Calculated properties

beta-silicon nitride, O_{N}-O_{N} associate, q = 0, 3-fold coordinated N site, host N–Si bond lengths 1.73–1.74 Å by r²SCAN (remark: such values missed their lab check) => N 1s XPS binding energy shift from the pristine host (initial-state approximation, one atom 2.4 Å away from the defect center) -0.17 eV, N 1s XPS binding energy shift from the pristine host (initial-state approximation, one atom 2.6 Å away from the defect center) 0.08 eV, N 1s XPS binding energy shift from the pristine host (initial-state approximation, one atom 2.7 Å away from the defect center) 0.18 eV, nitrogen 1s initial-state core-level shift (CLS) in binding energy with respect to the pristine crystal, for the one atom with the lower value among 2 inequivalent types 2.8 Å from the center of the defect -0.13 eV, initial-state N 1s core-level shift (CLS, binding-energy scale) from pristine bulk for one atom in the shell 2.8 Å from the defect center, higher in value of the shell's 2 site classes 0.24 eV, N 1s XPS binding energy shift from the pristine host (initial-state approximation, one atom 3.2 Å away from the defect center) -0.13 eV
wurtzite aluminum nitride in P6_3mc, B_{Al}-Si_{Al} associate, q = +1 by r²SCAN (remark: such values missed their lab check) => N 1s XPS binding energy shift from the pristine host (initial-state approximation, one atom 3.4 Å away from the defect center) 1.01 eV
wurtzite GaN in P63mc, P on N's site next to interstitial N, charge -1 by r²SCAN (remark: such values missed their lab check) => N 1s XPS binding energy shift from the pristine host (initial-state approximation, one atom 0.8 Å away from the defect center) -1.80 eV, N 1s XPS binding energy shift from the pristine host (initial-state approximation, one atom 3.0 Å away from the defect center) -0.93 eV, initial-state N 1s BE shift vs. the perfect crystal (avg. of 2 atoms, 3.1 Å from defect center) -0.39 eV, initial-state N 1s core-level shift (CLS, binding-energy scale) from the perfect lattice for one atom in the shell 3.2 Å from the defect center, ranked 3rd of the shell's 3 site classes by decreasing value -0.98 eV, N 1s BE(defective) − BE(pristine), initial state only, single atom, 2nd highest value of 3 kinds of site at 3.2 Å from the defect centre -0.49 eV, N 1s binding energy shift from the defect-free crystal in the initial-state approximation, for one atom 3.2 Å from the defect centre (highest value of 3 site types at this distance) -0.43 eV
Si2N2O (disilicon dinitride oxide) in Cmc2_1, V_{N}-H_{i} associate, q = -2 by r²SCAN (remark: such values missed their lab check) => nitrogen 1s initial-state core-level shift (CLS) in binding energy with respect to the pristine crystal, for the one atom with the lower value among 2 inequivalent types 3.3 Å from the center of the defect -1.33 eV, initial-state N 1s core-level shift (CLS, binding-energy scale) from pristine bulk for one atom in the shell 3.3 Å from the defect center, higher in value of the shell's 2 site classes -1.05 eV, O 1s XPS binding energy shift from the pristine host (initial-state approximation, one atom 3.3 Å away from the defect center) -1.57 eV, N 1s XPS binding energy shift from the pristine host (initial-state approximation, one atom 3.5 Å away from the defect center) -1.73 eV